crystal & method & remark & result \\
\hline
InP(100)/CdSnP$_2$(100) heterostructure, fit 2 & r²SCAN+rVV10 with HSE06 band edges & not checked against measurements & valence offset (film less substrate) -0.06 eV; conduction offset (film less substrate) 0.12 eV \\
AgCuS(010)/CuBS$_2$(110) heterostructure & r²SCAN+rVV10 with HSE06 band edges & - & valence offset (film less substrate) 0.72 eV; conduction offset (film less substrate) -0.89 eV \\
I-42d ZnSnP2(110) on F-43m GaP(110) & r²SCAN+rVV10 with dielectric-dependent hybrid r²SCAN band edges & not checked against measurements & valence offset (film less substrate) 0.20 eV; conduction offset (film less substrate) -0.32 eV \\
Ag(001) on GaN(11$\bar{2}$0) & r²SCAN+rVV10 & this method failed its lab check & work of separation 1.20 J/m²; work of adhesion (at most twice the metal's surface energy) 1.20 J/m²; contact angle 94 degrees \\
BiAl₀.₇₅Sc₀.₂₅O₃/PbTiO₃, coherently strained to (001)-oriented BiAl₀.₇₅Sc₀.₂₅O₃ & a dielectric-dependent hybrid + spin-orbit coupling & this method failed a lab check: barrier for electrons & electron barrier from the first layer into the second -0.575 eV \\
Fm-3m MgS(100) on R-3m Ge4As2Te7(0001) & r²SCAN+rVV10 & - & work of separation 0.34 J/m²; shortest distance across 3.27 Å; interface dipole 0.11 eV \\
AlAs0.25P0.75/In0.25Al0.75As0.1875P0.8125 on AlAs0.25P0.75(001) & HSE06 + spin-orbit coupling & - & electron barrier from the first layer into the second 0.091 eV; hole barrier from the first layer into the second -0.192 eV; calculated first layer's gap 2.113 eV; calculated second layer's gap 2.012 eV \\
NaMgAs(101)/Sr$_2$PdO$_3$(101) heterostructure & r²SCAN+rVV10 with HSE06 band edges & - & valence offset (film less substrate) 1.01 eV; conduction offset (film less substrate) 0.74 eV \\